Crystal  Symmetry  System  Method  Remark  Defect formation enthalpy ΔH_f [eV]
SnSi3C4  R3m  neutral C interstitial, 32-atom cell, from the pure elements  DFT-PBE  -  5.30
ordered Hf0.5Zr0.5O2  I4_1/a  neutral native O interstitial, relative to the pure elements, supercell of 24 atoms  DFT (LDA)  doubtful: it includes the strain energy of another functional's geometry  1.23
ScGe2SbTe5  P3m1  neutral Te-on-Ge antisite (site 1 of 2), 36-atom cell, from the pure elements  DFT (LDA)  doubtful: it includes the strain energy of another functional's geometry  1.29
GaIrTh  P31m  neutral Th vacancy defect, relative to the pure elements, supercell of 27 atoms  PET-MAD-S 1.6 (machine-learned potential)  -  4.39
WTaN2  Pmm2  neutral W on the Ta site, relative to the pure elements, supercell of 32 atoms  DFT-PBEsol  -  2.14
Ni3CoSi8  Cmmm  neutral Ni vacancy defect (site 2 of 2), relative to the pure elements, supercell of 24 atoms  DFT-r2SCAN  -  2.95
Al2Ga4P5N  C2  neutral native Ga interstitial, relative to the pure elements, supercell of 36 atoms  r2SCAN+D3(BJ)+SOC  doubtful: it includes the strain energy of another functional's geometry  3.43
Ti2ZrPb3O9  Pmm2  neutral Zr on the Pb site (site 1 of 2), relative to the pure elements, supercell of 30 atoms  SevenNet-0 (machine-learned potential)  -  -2.76
ordered Cd0.6Zn0.4O  R-3m  neutral Cd on the Zn site, relative to the pure elements, supercell of 30 atoms  DFT-PBEsol  -  0.62
ordered InP0.5As0.5  P-4m2  neutral P vacancy defect, relative to the pure elements, supercell of 32 atoms  DFT-r2SCAN  -  3.04
Mg14SiBi  Amm2  neutral Mg vacancy (site 5 of 7), 32-atom cell, from the pure elements  MACE-MPA-0 (machine-learned potential)  -  0.55
Ti2CN  R-3m  neutral C vacancy defect, relative to the pure elements, supercell of 28 atoms  PET-OMat-S (machine-learned potential)  -  0.95
Li4Na2HgPb  P4/mmm  neutral Li-on-Hg antisite, 32-atom cell, from the pure elements  DFT-PBEsol  -  1.03
CoNiSi4  P4/mmm  neutral Co-on-Ni antisite, 24-atom cell, from the pure elements  DFT (LDA)  doubtful: it includes the strain energy of another functional's geometry  -0.28
In4AsPO10  P1  neutral In vacancy defect (site 4 of 4), relative to the pure elements, supercell of 32 atoms  MACE-MPA-0 (machine-learned potential)  -  4.12
ZnCdMgO3  P2_1/m  neutral F interstitial, relative to the pure elements, supercell of 24 atoms  DFT-r2SCAN  doubtful: the cell, or its vacuum, may be too small for this result  0.78